DFT results

Q: What does r2SCAN+rVV10//rev-vdW-DF2 give for the reaction HF* → F* + H* on Ru(0001) precovered with 11.8 F per nm² (1.02 nm² cell) (remark: the same calculation in rev-vdW-DF2 missed its lab check on clean surfaces' barriers; an adsorbed state may be short-lived)?
A: The forward activation barrier from the adsorbed reactant is 1.82 eV.

Q: What does r2SCAN ΔSCF give for an O atom (of a hydroxyl; neighbours Ga at 1.99 Å (which has 5 O), Zn at 2.25 Å (4 O), In at 2.28 Å (6 O); H at 1.003 Å; 1.0 Å from the defect) at interstitial H (charge +1; as a hydroxyl; nearest metals Zn at 2.3 Å, In at 2.4 Å, Ga at 2.6 Å, In at 2.6 Å and Ga at 2.8 Å) in amorphous In-Ga-Zn-O (In:Ga:Zn = 1:2:1) (remark: a learned potential made the glass; without the cell's charged background, about 0.2 eV higher per unit of positive charge)?
A: The oxygen 1s core-level binding energy minus its mean value in the film without defects is 0.97 eV.

Task: estimate the r2SCAN+rVV10 result for the etch step (*O)3Si(OH) + HCl(g) → (*O)2SiCl(OH) + *OH (HCl breaking the Si-O back bond) on α-quartz SiO2(10-10) with 7.6 vicinal silanols per nm² (1.31 nm² cell).
Answer: Si-Cl distance at the transition state (a bond that the reaction forms) 2.37 Å, O-H distance at the transition state (a bond that the reaction forms) 0.99 Å, chlorine–hydrogen separation in the transition state for the bond that breaks 2.35 Å and silicon–oxygen separation in the transition state for the bond that breaks 1.92 Å

Q: What does DFT-PBEsol give for monoclinic ZrO2, space group P21/c, with La on 6.25% and Ta on 6.25% of cation sites (film constrained in plane to the (001) net of the polar phase, biaxially strained by 0%, own lowest-energy orientation, alloy modeled by one Zr28La2Ta2O64 SQS) (remark: not checked against measurements)?
A: The relative energy with respect to the ferroelectric Pca2_1 film is -29.3 meV per formula unit.